Calculated properties

compound, symmetry, case, theory, remark, result
YCo2Si2, I4/mmm, "neutral Co-on-Si antisite, 25-atom cell", optB88-vdW, -, density of states within about 0.4 eV of the Fermi energy 0.681 states/eV per atom
La2Ir4CuP3, P-4m2, -, r2SCAN-L, -, density of states within about 0.4 eV of the Fermi energy 0.430 states/eV per atom
Ag5ZnIn, P4/mmm, "Sn dopant on an In site, 1/4 substitution", r2SCAN+rVV10, -, density of states within about 0.4 eV of the Fermi energy 0.326 states/eV per atom
YCoC, P42/mmc, "B substituting for C, 1 in 8", GGA-PBEsol, -, density of states within about 0.4 eV of the Fermi energy 0.683 states/eV per atom; spin polarization P close to the Fermi level -26.43 %; total spin moment ms of the cell 3.694 Bohr magnetons; maximum spin magnetic moment on a single atom 0.621 Bohr magnetons
Ag7Al, Fm-3m, "Tl dopant on an Al site, 1/4 substitution", HISS, doubtful, density of states within about 0.4 eV of the Fermi energy 0.193 states/eV per atom
Ta2W3Mo2, C2/m, "Ti dopant on a Ta site, 1/8 substitution", r²SCAN, -, density of states within about 0.4 eV of the Fermi energy 0.572 states/eV per atom
Li3MgW2Pd18, I4mm, -, HSE, -, density of states within about 0.4 eV of the Fermi energy 0.503 states/eV per atom; mixing energy relative to Mg2WPd9 and Li2WPd9 in the P4/mmm structure 3.264 meV per atom
La2Ag3GaAl4, P-4m2, "neutral Al-on-La antisite, periodic cell with 30 atoms", SCAN+rVV10, -, density of states within about 0.4 eV of the Fermi energy 0.421 states/eV per atom
Ba2TiRuO6, P4/mmm, -, r2SCAN+D3(BJ)-ATM, -, density of states within about 0.4 eV of the Fermi energy 0.173 states/eV per atom; spin polarization P close to the Fermi level -50.75 %; maximum spin magnetic moment on a single atom 1.116 Bohr magnetons
Pt5PdTe6S6, Cm, -, r2SCAN+D3(BJ), -, density of states within about 0.4 eV of the Fermi energy 0.234 states/eV per atom; mixing energy relative to Pt5PdS12 and Pt5PdTe12 in the C2/m structure 56.22 meV per atom
Mg2Pt3Si, R-3m, -, LDA, -, density of states within about 0.4 eV of the Fermi energy 0.261 states/eV per atom
Pt3In2, P63/mmc, -, HSE, -, density of states within about 0.4 eV of the Fermi energy 0.162 states/eV per atom
ScZr2Fe, Pnma, "W substituting for Sc, 25% W", r2SCAN+rVV10, -, density of states within about 0.4 eV of the Fermi energy 1.037 states/eV per atom
ZrTa4C3, P63/mmc, "Ge substituting for C (site 1 of 2), 16.7% Ge", WC, -, density of states within about 0.4 eV of the Fermi energy 0.597 states/eV per atom
ScZr3Rh12, P4/mmm, "Ti dopant on a Zr site (site 2 of 2), 1/6 substitution", r2SCAN+SOC, -, density of states within about 0.4 eV of the Fermi energy 0.854 states/eV per atom
ordered Sr0.25Ca0.75Mg, P4/mmm, "Zr dopant on a Ca site (site 1 of 3), Zr doping level: 16.7%", HSE12s, -, density of states within about 0.4 eV of the Fermi energy 0.710 states/eV per atom
V4SiSb2, C2/c, "Ga dopant on a Si site, 1/4 substitution", HSE, -, density of states within about 0.4 eV of the Fermi energy 0.525 states/eV per atom
ZrTiPt2Se6Te2, Cm, -, rev-vdW-DF2, -, density of states within about 0.4 eV of the Fermi energy 0.406 states/eV per atom; mixing energy relative to ZrPtSe3Te and TiPtSe3Te in the P3m1 structure 2.211 meV per atom
Sr2Pd4CuSi3, P-4m2, -, r²SCAN, -, density of states within about 0.4 eV of the Fermi energy 0.488 states/eV per atom
TiV, P4/nmm, "Nb dopant on a Ti site, 1/16 substitution", HSE03, -, density of states within about 0.4 eV of the Fermi energy 1.083 states/eV per atom
Hf3CdHg2Ga6, C2/m, -, GGA-PBEsol, -, density of states within about 0.4 eV of the Fermi energy 0.330 states/eV per atom; mixing energy relative to HfHgGa2 and HfCdGa2 in the P4/mmm structure -0.163 meV per atom
Pt, -, "substitutional Mo impurity, 1/27 substitution", r²SCAN, -, density of states within about 0.4 eV of the Fermi energy 1.304 states/eV per atom
Y8AuGe5, I-4, "neutral Y vacancy (next to 3 Ge), 28-atom cell", r²SCAN, -, density of states within about 0.4 eV of the Fermi energy 0.486 states/eV per atom
ordered Ge1.5Si3.5C, P3m1, "neutral O at an interstitial site, periodic cell with 36 atoms", r2SCAN+D3(BJ), "doubtful: the cells may differ in a second way, such as a distortion that only some of them made, so their differences needn't come from the stated change", density of states within about 0.4 eV of the Fermi energy 0.083 states/eV per atom
AgCu3, P4/mmm, "Zn substituting for Ag, 25% Zn", GGA-PBEsol, -, density of states within about 0.4 eV of the Fermi energy 0.293 states/eV per atom
Sc3Ni7P4, C2/m, "Cu dopant on a Ni site (site 2 of 4), 1/14 substitution", r2SCAN+rVV10, -, density of states within about 0.4 eV of the Fermi energy 0.546 states/eV per atom
A15 Mo3Sn, -, "In dopant on a Sn site, 1/8 substitution", GGA-PBEsol, -, density of states within about 0.4 eV of the Fermi energy 0.571 states/eV per atom
D022 TaPd3, I4/mmm, -, r2SCAN+rVV10, -, density of states within about 0.4 eV of the Fermi energy 0.366 states/eV per atom
ScRh4Ga3, R-3m, "Ni dopant on a Rh site (8-fold site), 1/16 substitution", HSEsol, -, density of states within about 0.4 eV of the Fermi energy 0.231 states/eV per atom
Hf2Ni4ZnAl, P-3m1, "Fe dopant on an Al site, 1/4 substitution", MS1, -, density of states within about 0.4 eV of the Fermi energy 0.563 states/eV per atom; spin polarization P close to the Fermi level -0.42 %; total spin moment ms of the cell 2.752 Bohr magnetons; maximum spin magnetic moment on a single atom 2.751 Bohr magnetons
YFe2O4, P2/m, "Ni dopant on a Fe site, 1/8 substitution", GGA-PBEsol, "doubtful: the moment doesn't fit the electron count, so bands are partly filled on this k-mesh", density of states within about 0.4 eV of the Fermi energy 0.464 states/eV per atom; spin polarization P close to the Fermi level -0.68 %; total spin moment ms of the cell 2.911 Bohr magnetons; maximum spin magnetic moment on a single atom 3.459 Bohr magnetons
Hf3Ta2NbC6, P-3m1, -, HSE, -, density of states within about 0.4 eV of the Fermi energy 0.230 states/eV per atom